compound; system; functional; remark; shift in adsorption energy vs. the clean surface (positive if weaker) [eV]
adsorbed CH3O on the ruthenium (0001) surface already bearing 1.9 methylcyclopentadienyl groups per square nanometer; 1.59 nm² surface supercell; r²SCAN+rVV10//rev-vdW-DF2; "the same calculation in rev-vdW-DF2 missed its lab check on clean surfaces; the clean surface's cell may differ in width"; 0.11